Calculations on Zn_Sn point defect in unsupported puckered 2D SnSe with r2SCAN+rVV10+SOC (remark: one charge is never the lowest in HSE06 (negative U); such values missed their lab check) yield a (0/1−) acceptor level above the valence band of 1.42 eV, a (0/1−) acceptor level below the conduction band of -0.12 eV, a (0/-1) charge transition level relative to the vacuum level of -3.22 eV, a (1−/2−) double acceptor level above the valence band of 1.46 eV, a (1−/2−) double acceptor level below the conduction band of -0.16 eV and a (-1/-2) charge transition level relative to the vacuum level of -3.19 eV.
Calculations on ZrNiAl-type HfRuP with LAK (remark: not checked against measurements; the lattice has imaginary phonons at 295 K in one or more functionals) yield a specific Sharvin conductance, (0001) plane of 0.706 ×10¹⁵ S/m², a specific Sharvin conductance, (10-10) plane of 0.280 ×10¹⁵ S/m², a specific Sharvin conductance, (11-20) plane of 0.281 ×10¹⁵ S/m², a specific Sharvin conductance, (10-11) plane of 0.619 ×10¹⁵ S/m² and an average Sharvin conductance per unit area over all plane orientations of 0.463 ×10¹⁵ S/m².
Calculations on substitutional F on the O site (FO) in α-Al2O3 (charge -1, atom: F with 2 Al at 1.73 to 1.91 Å and 2 O at 2.23 to 2.26 Å, part of the defect) with HSE06 ΔSCF on r2SCAN geometries (remark: such values missed their lab check, which had only other elements) yield a F 1s binding energy minus that of fluorine substituting for oxygen in charge state +1 of -3.38 eV.
Calculations on polar orthorhombic (Pca21) ZrO2 with Ca on 3.12% of the cation sites and compensating vacancies on 1.56% of the O sites (film constrained in plane to the (001) net of the polar phase, biaxially strained by +1%, own lowest-energy orientation, alloy modeled by one Zr31CaO63 SQS) with r2SCAN (remark: not checked against measurements) yield a pseudocubic short-axis length of 5.055 Å, an intermediate pseudocubic lattice parameter of 5.127 Å and a longest pseudocubic axis of 5.341 Å.
Calculations on F on O's site in cubic Sc2O3 in Ia-3 with DD-RSH-CAM (remark: this method missed its lab check) yield a highest stable defect charge state of 1 e and a q_min (lowest stable charge state) of -1 e.
With PBEsol, we obtain for substitutional Hf on the Ga site (HfGa) in GaN (charge state +1) (remark: from a small supercell, whose images affect the defect strongly) an on-site IFC of Hf (softest axis) of 26.6 eV/Å², an on-site force constant of Hf along the intermediate principal axis of 30.8 eV/Å² and a maximum principal value of the onsite force-constant tensor Φ_ii of the hafnium atom of 30.8 eV/Å².
With ωB97M-V with measured sublimation enthalpies and rev-vdW-DF2's formation energy of the solid, we obtain for the reaction [NiCl2]2(g) + 8/7 SiH3CH3(g) → Ni2Si(s) + 1/7 SiCl4(g) + 8/7 CH3(g) + 24/7 HCl(g) (remark: this method missed its lab check) a heat of reaction at 298 K (ΔH) of -0.94 eV.
With r2SCAN-D4//ωB97X-D3(BJ), we obtain for gaseous MoF3Cl2 (name: dichlorotrifluoromolybdenum) (remark: not checked against measurements) a vertical ionization energy of 9.44 eV, an IE_ad of 9.21 eV, a vertical electron affinity (VEA) of 2.74 eV, an adiabatic electron affinity of 3.30 eV and an anion VDE of 3.60 eV.
Calculations on the process Mo(NH2)F4(a) → Mo(HF)(NH)F3(a) on a β-Mo2N(001) slab terminated by Mo/N with RPBE//rev-vdW-DF2 yield an activation energy from the adsorbed reactant of 1.52 eV.
Calculations on a surface Cu atom (bonded to H and 9 Cu, and to Ge of the adsorbate; 0.1 Å above the adsorbate-free surface's top heavy atom; one of 2 alike) beside intact adsorbed Ge2H6 on bare Cu(111) (coverage 1.14 per nm²) with r2SCAN+rVV10 (remark: partly dissociated, with a bond stretched by over 18%; at best metastable, as a reacted form is lower) yield a r(Cu-H) of 1.68 Å, a minimum Cu–Cu bond length of 2.46 Å, a length of the longest copper–copper bond of 2.59 Å and a bond length between surface Cu and adsorbate Ge of 2.39 Å.
With PBEsol + Boltzmann transport with electron-phonon scattering, we obtain for L12 LuPt3 in Pm-3m (remark: the same calculation in r2SCAN missed its lab check) an intrinsic (phonon-limited) resistivity ρ at 295 K of 13.8 micro-ohm cm and a phonon-limited electron mean free path at 295 K, calculated as ρλ divided by the phonon-limited resistivity of 7.50 nm.
Calculations on the 9 O atoms (those within 4 Å of the defect) at an O vacancy (charge +2; the missing O was bonded to 2 In and 1 Zn; nearest metals In at 2.1 Å, Zn at 2.2 Å, In at 2.3 Å, Zn at 2.9 Å and In at 2.9 Å) in a-InZnO (In:Zn = 1:1) with r2SCAN (remark: not checked against measurements; a learned potential made the glass; without the cell's charged background, about 0.2 eV higher per unit of positive charge) yield a mean initial-state chemical shift in O 1s binding energy with respect to the same sites in the defect-free host of 0.34 eV.
With PBEsol ΔSCF on r2SCAN+rVV10 geometries, we obtain for an O atom (bonded to H and C, and to Ti of the surface) of intact adsorbed MeOH on clean anatase TiO2(101) surface (0.86 nm⁻² coverage) (remark: not checked against measurements) an O 1s CLS (ref. O bonded to H and C in MeOH gas) of 0.01 eV.
With r2SCAN, we obtain for La-doped wurtzite GaN with La on 8.33% of cation sites ((0001) film, in-plane biaxial strain +1%, a single quasi-random Ga44La4N48 configuration) (remark: not checked against measurements) a cell length a of 3.289 Å and a lattice parameter c of 5.229 Å.
With HSE06, we obtain for interstitial H in amorphous Ga-Zn oxide (Ga:Zn = 2:1) (168-atom sample no. 2) (remark: a learned potential made the glass; the activation energy is too high, to judge by measurements) a long-range migration enthalpy E_m from the ground-state site, q = +1 of 1.20 eV.
Calculations on the reaction Zn(C2H5)(hfac)* → Zn(hfac)* + C2H5* on Ir(111) (hfac: hexafluoroacetylacetonate) with optB88-vdW//rev-vdW-DF2 (remark: this method puts whole depositions too far uphill) yield a ΔE_r (each adsorbed species calculated separately) of -0.33 eV.